{"compound": "RhZn2Ga", "space_group": "No. 194", "system": "(0001) facet, thickness t = 4.0 Å", "method": "GGA-PBEsol", "remark": "doubtful", "work function [eV]": 4.16}
{"compound": "Y5PtS4", "space_group": "No. 139", "system": "(100) facet, thickness t = 3.9 Å", "method": "vdW-DF-cx", "work function [eV]": 2.62}
{"compound": "RuNi5", "space_group": "No. 59", "system": "(010) facet, thickness t = 3.7 Å", "method": "HISS", "remark": "doubtful", "work function [eV]": 4.25}
{"compound": "PtNb2Te6", "space_group": "C2/m", "system": "sheet, 2 layers", "method": "HSE", "work function [eV]": 4.83}
{"compound": "MoPd2Au2", "space_group": "P-3m1", "system": "(10-10) surface, 9.7 Å film", "method": "r²SCAN", "work function [eV]": 4.77}
{"compound": "LaZnSi", "space_group": "P-6m2", "system": "(11-20) surface, 23.0 Å film", "method": "HSE", "work function [eV]": 3.35}
{"compound": "Ca2YAu2AgIn3", "space_group": "No. 38", "system": "(010) facet, thickness t = 20.3 Å", "method": "GGA-PBEsol", "work function [eV]": 3.21}
{"compound": "Hf2FeCu", "space_group": "No. 123", "system": "(110) facet, thickness t = 8.8 Å", "method": "HLE17", "work function [eV]": 4.30}
{"compound": "Ta2W", "space_group": "No. 164", "system": "(10-10) facet, thickness t = 7.9 Å", "method": "HSE", "work function [eV]": 3.91}
{"compound": "ZrAu2Ga", "space_group": "Fm-3m", "system": "(110) surface, 7.0 Å film", "method": "GAM", "work function [eV]": 4.33}
{"compound": "Ca2Cu2Ga", "space_group": "No. 15", "system": "(010) facet, thickness t = 11.1 Å", "method": "GGA-PBEsol", "work function [eV]": 3.15}
{"compound": "MoPd3", "space_group": "No. 166", "system": "(10-10) facet, thickness t = 7.9 Å", "method": "GGA-PBEsol", "work function [eV]": 4.81}